First-principles data

La2Co3RuGe4 [No. 115], neutral vacancy on the cobalt sublattice (site 2 of 3), 30-atom simulation cell, with respect to the elemental phases
functional: r2SCAN+rVV10
remark: doubtful: it includes the strain energy of another functional's geometry
formation energy: 0.77 eV

La9ScSn2 [No. 123], neutral vacancy on the lanthanum sublattice (site 4 of 4), 24-atom simulation cell, with respect to the elemental phases
functional: DFT (LDA)
remark: doubtful: it includes the strain energy of another functional's geometry
formation energy: 1.79 eV

NiBi2O6 [No. 58], neutral vacancy on the nickel sublattice, 36-atom simulation cell, with respect to the elemental phases
functional: DFT-PBEsol
formation energy: 5.63 eV

RhPdCu6 [No. 123], neutral antisite rhodium on the palladium sublattice, 32-atom simulation cell, with respect to the elemental phases
functional: hybrid DFT (HSE06)
remark: doubtful: it includes the strain energy of another functional's geometry
formation energy: 0.82 eV

Hf6FeGe2 [No. 157], neutral vacancy on the hafnium sublattice (14-fold site), 27-atom simulation cell, with respect to the elemental phases
functional: DFT-PBEsol
formation energy: 2.81 eV

Ta2WMoSe8 [No. 1], neutral vacancy on the tantalum sublattice (site 1 of 2), 24-atom simulation cell, with respect to the elemental phases
functional: TM
remark: doubtful: it includes the strain energy of another functional's geometry
formation energy: 4.85 eV

Sr2ScRuO6 [No. 12], neutral oxygen self-interstitial, 30-atom simulation cell, with respect to the elemental phases
functional: r2SCAN+D3(BJ)
remark: not the ground state
formation energy: 1.52 eV

Rb2CdPb [No. 63], neutral rubidium self-interstitial, 32-atom simulation cell, with respect to the elemental phases
functional: DFT (r2SCAN)
remark: doubtful
formation energy: 0.96 eV

Cd3Zn4Te7 [R3m], neutral Te vacancy (site 6 of 7), 42-atom cell, from the pure elements
functional: OFR2
remark: doubtful: it includes the strain energy of another functional's geometry
formation energy: 2.74 eV

MnFe15 [No. 221], neutral vacancy on the iron sublattice (site 1 of 4), 32-site supercell, μ_Fe at the Fe-rich limit
functional: MS-B86bl
remark: doubtful: it includes the strain energy of another functional's geometry
formation energy: 2.69 eV

BaFeN3 [P-1], neutral N vacancy (site 1 of 3), 30-atom cell, from the pure elements
functional: DFT-PBEsol
formation energy: 1.58 eV

HfPt2S3Se3 [P3m1], neutral Se vacancy (site 1 of 3), 36-atom cell, from the pure elements
functional: PET-MAD-S 1.6 (machine-learned potential)
remark: doubtful: it includes the strain energy of another functional's geometry
formation energy: 2.42 eV

In5Ga3Se4S4 [No. 156], neutral vacancy on the indium sublattice (site 1 of 5), 48-atom simulation cell, with respect to the elemental phases
functional: DFT (LDA)
remark: doubtful: it includes the strain energy of another functional's geometry
formation energy: 2.50 eV

CaSe2O5 [No. 15], neutral interstitial copper atom, 32-atom simulation cell, with respect to the elemental phases
functional: DFT (r2SCAN)
formation energy: 1.65 eV

Sr2Au6Zn3 [R-3c], neutral O interstitial, 44-atom cell, from the pure elements
functional: DFT-PBEsol
formation energy: -1.54 eV

InGa2PAs2 [No. 156], neutral vacancy on the arsenic sublattice (next to 4 In), 36-atom simulation cell, with respect to the elemental phases
functional: hybrid DFT (HSE06)
remark: doubtful: it includes the strain energy of another functional's geometry
formation energy: 2.26 eV

Nb2Cr3Al [No. 166], neutral antisite aluminum on the chromium sublattice, 24-atom simulation cell, with respect to the elemental phases
functional: DFT-PBEsol
formation energy: 0.04 eV

Ga2PSb [P1], neutral P-on-Ga antisite (site 5 of 6), 24-atom cell, from the pure elements
functional: r2SCAN+D4+SOC
remark: doubtful: it includes the strain energy of another functional's geometry
formation energy: 2.24 eV

Ta6Nb2CN3 [P2/m], neutral Ta-on-Nb antisite, 24-atom cell, from the pure elements
functional: r2SCAN+D3(BJ)-ATM
remark: doubtful: it includes the strain energy of another functional's geometry
formation energy: -0.04 eV

Ge3Sb2SeTe5 [Cm], neutral Ge vacancy (site 1 of 3), 33-atom cell, from the pure elements
functional: rVV10
formation energy: 0.62 eV

Hg2NbF6 [No. 162], neutral antisite niobium on the mercury sublattice, 27-atom simulation cell, with respect to the elemental phases
functional: r2SCAN+SOC
remark: doubtful: it includes the strain energy of another functional's geometry
formation energy: 2.41 eV

CrRu2Co [No. 123], neutral vacancy on the cobalt sublattice, 32-atom simulation cell, with respect to the elemental phases
functional: DFT (r2SCAN)
remark: doubtful
formation energy: 2.41 eV

In6GaTe4Se3 [Cm], neutral In vacancy (site 3 of 6), 42-atom cell, from the pure elements
functional: hybrid DFT (HSE06)
remark: doubtful: it includes the strain energy of another functional's geometry
formation energy: 0.13 eV

MgCd2HgS4 [No. 6], neutral vacancy on the magnesium sublattice, 32-atom simulation cell, with respect to the elemental phases
functional: PET-OMAD-S (machine-learned potential)
formation energy: 5.44 eV